When the band of the symmetric C-H stretch of CH3 bonded to O (one mode per cell) at the reacting site before the step OMe* → H2C=O* + H* (earlier: OMe is adsorbed alone) on clean (0001) surface of ruthenium (1.0 nm² cell) is calculated with DFT-PBEsol (remark: such values missed their lab check in r2SCAN+rVV10), the harmonic frequency is 2931 cm^-1.
When the band of the symmetric Si-H stretch of SiH3 bonded to Si (2 modes per cell) at the reacting site after the step Si2H6(g) → SiH3* + SiH3* (at the two atoms of one dimer (bare Si and bare Si)) on 2×1 Si$_{0.75}$Ge$_{0.25}$(001) with an adlayer of hydrogen everywhere but the reacting site (2.4 nm² cell) is calculated with DFT-PBEsol (remark: the product may have lower forms), the intensity-weighted mean harmonic frequency is 2124 cm^-1.